Calculated properties

[YBr(H2O)7]²⁺ dissolved in water, square-antiprismatic geometry, singlet state by B3LYP-D4/C-PCM with no outer waters → r(Y–Br) 2.918 angstrom, shortest Y–O(aqua) bond length 2.388 angstrom, Y–H2O bond length (max) 2.431 angstrom